Calculated properties

## Y2PtCu3Ge4 in P-4m2
r²SCAN results
volume: 17.2 Å³ per atom

## KAgPu2Cl8 in P2/m
r2SCAN+rVV10 results
volume: 29.4 Å³ per atom